1. an O vacancy near the interface of amorphous SiO2 on β-Ga2O3(-201), 0.4 Å into the amorphous SiO2 from interface 2, at a site bonded to 2 Ga + 1 Si: hybrid DFT (HSE06) (remark: one site in one model; this method missed its lab check) defect transition energy (+2/+1) measured upward from the top of the β-Ga2O3 valence band 3.47 eV, transition level below conduction band of β-Ga2O3 (+2/+1) 0.72 eV, +2/+1 trap level above the valence band edge of amorphous SiO2 3.85 eV, thermodynamic transition level (+2/+1), energy below the conduction band minimum of amorphous SiO2 3.63 eV, defect transition energy (+1/0) measured upward from the top of the β-Ga2O3 valence band 3.64 eV, transition level below conduction band of β-Ga2O3 (+1/0) 0.55 eV
2. H interstitial in the interfacial region of amorphous Al2O3 on the (-201) surface of β-Ga2O3, 0.2 Å into the β-Ga2O3 from interface 1, bonded to 1 O at charge +1, bonded to 3 Al at charge -1: DFT (r2SCAN) (remark: one site in one model; one charge is only metastable; its depth differs with its charge; the same calculation in HSE06 missed its lab check) defect transition energy (+1/0) measured upward from the top of the β-Ga2O3 valence band 5.12 eV, defect transition energy (+1/-1) measured upward from the top of the β-Ga2O3 valence band 3.56 eV